{"compound": "InGaZnO4 in the amorphous state", "system": "In atom (bonded to 6 O at 2.06 to 2.41 Å), quenched structure 3, no defects", "method": "r2SCAN with semicore states", "remark": "such values missed their lab check, which had only other elements; a learned potential made the glass; the sign means little, as η is near 1", "indium-115 quadrupolar coupling C_Q [MHz]": -302}